Compound  Space group  Method  Static dielectric constant κ
Bi2O2(SO3)  P1, #1  r2SCANh  33.8